Simulation summary

LaYBi(100) slab (P4/nmm), film thickness 6.9 Å; r2SCAN; work function φ 3.13 eV
BaNiSi(100) slab (P4/nmm), film thickness 10.0 Å; WC; work function φ 2.75 eV
Hf2TiSe4Te2, sheet; r2SCAN; work function φ 5.13 eV
Ta2Te3, S substituting for Te (site 1 of 3) in a sheet, 1 in 18; TM (remark: doubtful); work function φ 4.25 eV
ZrCoPt₂, (100) surface slab, thickness ≈ 8 Å, indexed as {110} in the underlying tetragonal cell, Ir substituted for the outermost Co; r2SCAN (remark: doubtful); work function φ 4.37 eV
VInF₃(010) slab (C2/m), film thickness 8.0 Å; r2SCAN (remark: doubtful); work function φ 3.87 eV
YZnGa3, (100) film, about 8 Å thick; PBEsol; work function φ 4.24 eV
PrAgSb₂(100) slab (P4/nmm), film thickness 4.3 Å; MS-PBEl; work function φ 3.98 eV
YNi₂Zn₄(001) slab (P4₂/mnm), film thickness 4.0 Å; r2SCAN; work function φ 4.17 eV
La₃Al₂Sn₂(010) slab (Immm), film thickness 4.6 Å; r2SCAN; work function φ 3.16 eV
NiTa₂Se₆ (C2/m), 2D form, 1L nanosheet; BEEF-vdW; work function φ 5.38 eV
Zr₄Ag(110) slab (I4/m), film thickness 15.1 Å; LDA; work function φ 2.93 eV
PtPd₆Ag₂(100) slab (C2/m), film thickness 12.4 Å; r2SCAN; work function φ 4.71 eV
Ba3Pd7In2 (C2/m), (100) surface, 9.4 Å film; HSE06; work function φ 3.19 eV
CuAuO₂(10-10) slab (P6₃/mmc), film thickness 5.2 Å; r2SCAN; work function φ 6.03 eV
La₆RhSn₂(10-10) slab (P-62m), film thickness 14.7 Å; r2SCAN; work function φ 2.47 eV
CaAg₂Zn₂(100) slab (I4/mmm), film thickness 6.2 Å; HSE06 (remark: doubtful); work function φ 3.59 eV
Y2ZrRh3 (P-3m1), (10-10) surface, 4.1 Å film; HSE06 (remark: doubtful); work function φ 3.00 eV
Sc₂HfIn₃(110) slab (P4/mmm), film thickness 6.7 Å; HSE12s; work function φ 3.95 eV
HfZr4CN4 (Imm2), (010) surface, 6.8 Å film; PBEsol; work function φ 2.52 eV
Mg₃Ru(100) slab (I4/mmm), film thickness 10.2 Å; r2SCAN+SOC (remark: doubtful: the cell's symmetry or starting geometry may have kept it from a lower structure); work function φ 3.77 eV
La₂PtAs₂(10-10) slab (P6₃/mmc), film thickness 7.5 Å; r2SCAN+D3(BJ)-ATM+SOC; work function φ 3.09 eV
YScInAl(110) slab (F-43m), film thickness 12.5 Å; r2SCAN+SOC; work function φ 3.68 eV
Fe5Ni, (010) film, about 15 Å thick ({110} on the underlying cubic axes), with Cr for the outermost Fe; r2SCAN (remark: doubtful: the result may owe much to the strain of another method's geometry); work function φ 4.09 eV
TaAu, (101) film, about 8 Å thick ({221} on the underlying cubic axes), with Pd for the outermost Au; WC; work function φ 4.24 eV
V₂Mn₃Al(101) slab (P4/mmm), film thickness 8.2 Å; r2SCAN+rVV10 (remark: doubtful); work function φ 3.72 eV
Zr₂Pd₄ZnAl(10-10) slab (P-3m1), film thickness 3.7 Å; vdW-DF3-opt2; work function φ 4.25 eV
MgScIr₂Ga₂, (11-20) surface slab, thickness ≈ 9 Å, Ge substituted for the outermost Ga; vdW-DF-cx (remark: doubtful); work function φ 4.19 eV
Ru₄CuAl₅, (110) surface slab, approx. thickness: 9 Å, orientation: {310} (parent cubic basis), substitution: Ni for outermost Ru; LDA; work function φ 4.54 eV
PtNi3Al4 (I4/mmm), (100) surface, 10.3 Å film; HSE06; work function φ 4.89 eV
IrCu, (110) surface slab, thickness ≈ 8 Å, indexed as {110} in the underlying tetragonal cell, Ag substituted for the outermost Cu; BEEF-vdW; work function φ 5.23 eV
MnP-type RhSb(001) slab, film thickness 6.3 Å; PBEsol; work function φ 4.46 eV